1. InAlSb2 (space group R3m, #160), +2% equibiaxial strain in (0001), other strain components zero: r²SCAN hole mass (harmonic mean over directions) 0.096 m_e, energy relative to the unstrained cell 9.291 meV/atom, mean in-plane stress, positive in tension 2.201 GPa
2. copper niobium sulfide (Cu3NbS4) (space group P-43m, #215), at the lattice parameters of Cu3VS4: revTPSS hole mass (harmonic mean over directions) 0.751 m_e